{"formula": "SiC", "sg": "F-43m", "case": "PKA on the C sublattice, single 46.9 eV recoil event, 4 Si nearest neighbours, 184-atom supercell at 0 K, initial velocity ~3° from [-1-1-1] and 3° from the vector to one of those neighbours, aimed to miss the Si atom 1.9 Å ahead by 0.1 Å", "xc": "HSE06 on r²SCAN geometries", "remark": "not checked against measurements", "max. PE over trajectory frames (perfect lattice taken as zero) [eV]": 38.42}
{"formula": "Si3N4", "case": "PKA on the N sublattice, β-Si3N4 type, PKA site: off 3-fold axes, CN = 3 (Si), cell: 182 atoms, 0 K, PKA direction: [-0.17 0.03 0.14 1], angle to a PKA→neighbor bond vector = 56°, impact parameter b = 1.4 Å for Si at 1.0 Å along the recoil direction, E_PKA = 20.6 eV, one trajectory", "xc": "r²SCAN molecular dynamics", "E_pot(t = 26.14 fs) − E_pot(perfect crystal) [eV]": 13.44, "E_pot(t = 39.57 fs) − E_pot(perfect crystal) [eV]": 15.58, "E_pot(t = 59.74 fs) − E_pot(perfect crystal) [eV]": 15.69, "E_pot(t = 87.72 fs) − E_pot(perfect crystal) [eV]": 16.23, "E_pot(t = 129.63 fs) − E_pot(perfect crystal) [eV]": 15.10, "E_pot(t = 195.42 fs) − E_pot(perfect crystal) [eV]": 13.94}
{"formula": "Si", "sg": "Fd-3m", "case": "PKA on the Si sublattice, E_PKA = 14.3 eV, one run, T = 0 K, 144 atoms, CN = 4 (Si), initial velocity along [0.77 -1 0.16], 43° off the PKA→bonded neighbor vector, impact parameter b = 0.7 Å to Si 3.8 Å ahead", "xc": "r²SCAN molecular dynamics", "E_pot(t = 3.42 fs) − E_pot(perfect crystal) [eV]": 0.72, "E_pot(t = 5.77 fs) − E_pot(perfect crystal) [eV]": 1.87, "E_pot(t = 8.25 fs) − E_pot(perfect crystal) [eV]": 3.24, "E_pot(t = 10.9 fs) − E_pot(perfect crystal) [eV]": 4.26, "E_pot(t = 16.7 fs) − E_pot(perfect crystal) [eV]": 4.44, "E_pot(t = 24.54 fs) − E_pot(perfect crystal) [eV]": 6.04}
{"formula": "MgO", "sg": "Fm-3m", "case": "recoiling O atom, bonded to 6 Mg, 184-atom cell at 0 K, kicked about 3° off [111], 53° from pointing at a bonded neighbour, on a line that passes 0.2 Å from the Mg atom 3.6 Å ahead, one trajectory after a recoil of 67.5 eV", "xc": "HSE06 on r²SCAN geometries", "remark": "not checked against measurements", "max. PE over trajectory frames (perfect lattice taken as zero) [eV]": 47.81}
{"formula": "AlN", "sg": "P6_3mc", "case": "PKA on the N sublattice, wurtzite phase, primary knock-on atom with 4 Al nearest neighbors, 192-atom simulation cell, T = 0 K, initial velocity along [-1 0.57 0.43 0.55], 33° from the vector to a nearest neighbor, aimed 1.0 Å wide of the Al atom 1.6 Å ahead, one 20.6 eV recoil event", "xc": "r2SCAN", "remark": "not checked against measurements", "max. PE over trajectory frames (perfect lattice taken as zero) [eV]": 17.62}
{"formula": "Al2O3", "case": "recoiling Al atom, corundum structure, bonded to 6 O, 190-atom cell at 0 K, kicked about 3° off [0001], 46° from pointing at a bonded neighbour, on a line that passes 0.1 Å from the Al atom 2.6 Å ahead, one trajectory after a recoil of 27.1 eV", "xc": "r2SCAN", "remark": "not checked against measurements", "max. PE over trajectory frames (perfect lattice taken as zero) [eV]": 17.12}
{"formula": "Ge", "sg": "Fd-3m", "case": "PKA on the Ge sublattice, single 11.9 eV recoil event, 4 Ge nearest neighbours, 144-atom supercell at 0 K, initial velocity ~3° from [111] and 3° from the vector to one of those neighbours, aimed to miss the Ge atom 2.5 Å ahead by 0.1 Å", "xc": "r²SCAN molecular dynamics", "E_pot(t = 7.06 fs) − E_pot(perfect crystal) [eV]": 1.28, "E_pot(t = 9.18 fs) − E_pot(perfect crystal) [eV]": 2.31, "E_pot(t = 13.87 fs) − E_pot(perfect crystal) [eV]": 5.40, "E_pot(t = 20.29 fs) − E_pot(perfect crystal) [eV]": 6.92, "E_pot(t = 26.59 fs) − E_pot(perfect crystal) [eV]": 4.11, "E_pot(t = 41.08 fs) − E_pot(perfect crystal) [eV]": 2.82}
{"formula": "ordered Si0.5Ge0.5", "sg": "F-43m", "case": "PKA on the Si sublattice, E_recoil = 22.6 eV, single run, T = 0 K, N = 144 atoms, CN = 4 (Ge), PKA direction [1 1 0.17], 28° off the PKA→Ge bond vector, impact parameter b = 0.5 Å to Si 3.9 Å ahead", "xc": "r²SCAN molecular dynamics", "E_pot(t = 3.64 fs) − E_pot(perfect crystal) [eV]": 1.56, "E_pot(t = 5.53 fs) − E_pot(perfect crystal) [eV]": 3.83, "E_pot(t = 7.56 fs) − E_pot(perfect crystal) [eV]": 7.13, "E_pot(t = 11.11 fs) − E_pot(perfect crystal) [eV]": 10.46, "E_pot(t = 16.4 fs) − E_pot(perfect crystal) [eV]": 5.74, "E_pot(t = 25.16 fs) − E_pot(perfect crystal) [eV]": 6.29}